Simulation summary

A substitutional selenium impurity complexed with a substitutional platinum impurity in diamond cubic elemental silicon (Fd-3m) (charge 0, spin 1, about C3v symmetry) was studied in HSE06 (remark: the ground state is unsure; sensitive to the k-mesh), where its net spin on all the Pt atoms equals 0.50 electrons, its net spin on all the Se atoms equals 0.04 electrons and its net spin on all the Si atoms equals 1.46 electrons.